With DFT (r2SCAN), we obtain for La₂Mg₄IrAg (Amm2) a unscreened plasma energy of free electrons of 2.91 eV, a least unscreened plasma energy over polarisations of 1.88 eV, a lowest plasmon of 11.26 eV, a plasmonic quality −ε1/ε2 at 633 nm of 0.27, a sunlight absorbed by an opaque piece of 40 % and a daylight through a 10 nm film of 25 %.

Calculations on Ba2Pd3PtAs4 (P-4m2) with DFT (r2SCAN) yield a unscreened plasma energy of free electrons of 4.15 eV, a least unscreened plasma energy over polarisations of 1.20 eV, a lowest plasmon of 12.68 eV, a plasmonic quality −ε1/ε2 at 633 nm of 0.59, a sunlight absorbed by an opaque piece of 44 % and a daylight through a 10 nm film of 54 %.

With DFT (r2SCAN), we obtain for Ca₃NiPd (P2₁/m) a unscreened plasma energy of free electrons of 2.63 eV, a least unscreened plasma energy over polarisations of 2.42 eV, a lowest plasmon of 7.12 eV, a plasmonic quality −ε1/ε2 at 633 nm of 0.63, a sunlight absorbed by an opaque piece of 40 % and a daylight through a 10 nm film of 41 %.

With DFT (r2SCAN), we obtain for SrIrZn₃ (C2/m) a unscreened plasma energy of free electrons of 3.71 eV, a least unscreened plasma energy over polarisations of 2.05 eV, a lowest plasmon of 12.09 eV, a plasmonic quality −ε1/ε2 at 633 nm of 0.14, a sunlight absorbed by an opaque piece of 43 % and a daylight through a 10 nm film of 32 %.

With DFT (r2SCAN), we obtain for Y₂Pd₉Pt (P4/mmm) a unscreened plasma energy of free electrons of 3.55 eV, a least unscreened plasma energy over polarisations of 2.28 eV, a lowest plasmon of 8.49 eV, a plasmonic quality −ε1/ε2 at 633 nm of 0.01, a sunlight absorbed by an opaque piece of 42 % and a daylight through a 10 nm film of 30 %.

Calculations on Sr₂Pt₃GeSi₄ (P4̄m2) with DFT (r2SCAN) yield a unscreened plasma energy of free electrons of 4.71 eV, a least unscreened plasma energy over polarisations of 2.18 eV, a lowest plasmon of 16.04 eV, a plasmonic quality −ε1/ε2 at 633 nm of 0.47, a sunlight absorbed by an opaque piece of 38 % and a daylight through a 10 nm film of 32 %.

With DFT (r2SCAN), we obtain for Li2Mg2NiRhIn2 (P-4m2) a unscreened plasma energy of free electrons of 6.29 eV, a least unscreened plasma energy over polarisations of 6.04 eV, a lowest plasmon of 12.66 eV, a plasmonic quality −ε1/ε2 at 633 nm of 0.85, a sunlight absorbed by an opaque piece of 31 % and a daylight through a 10 nm film of 43 %.

With DFT (r2SCAN), we obtain for MgZr₆Zn₅ (Immm) a unscreened plasma energy of free electrons of 2.01 eV, a least unscreened plasma energy over polarisations of 1.83 eV, a lowest plasmon of 15.05 eV, a sunlight absorbed by an opaque piece of 44 %, a daylight through a 10 nm film of 18 % and a width of hyperbolic range of 0.00 eV.